{"formula": "Hg2 Nb3 Zr3", "sg": "R32", "case": "1/1 SL", "xc": "SevenNet-0 (machine-learned potential)", "elastic Debye temperature θD [K]": 206.1}
{"formula": "ordered In0.5Ga0.5Sb", "sg": "P-4m2", "case": "2/2 SL", "xc": "DFT-PBE", "remark": "doubtful", "elastic Debye temperature θD [K]": 195.9}
{"formula": "Al4 Co1 Ni3 Si4", "sg": "Cm", "case": "2/2 SL", "xc": "MACE-MPA-0 (machine-learned potential)", "elastic Debye temperature θD [K]": 414.5}
{"formula": "ordered Mg0.5Zn0.5SiS3", "sg": "P1", "case": "1/1 SL", "xc": "PET-OMAD-S+D3(BJ) (machine-learned potential)", "elastic Debye temperature θD [K]": 304.6}
{"formula": "C1 N1 Ti2 W2", "sg": "Imm2", "xc": "PET-OMAD-S (machine-learned potential)", "elastic Debye temperature θD [K]": 422.1}
{"formula": "Br1 Cl1 Cu1 Li1", "sg": "Pm", "case": "1/1 SL", "xc": "DFT-PBEsol", "elastic Debye temperature θD [K]": 186.0}
{"formula": "ordered InMg0.5Zn0.5SiN3", "sg": "P1", "case": "1/1 SL", "xc": "PET-OMat-S+D3(BJ) (machine-learned potential)", "elastic Debye temperature θD [K]": 581.3}
{"formula": "ordered Hf0.5Zr1.5CN", "sg": "Cmmm", "case": "1/1 SL", "xc": "MACE-MPA-0 (machine-learned potential)", "elastic Debye temperature θD [K]": 669.3}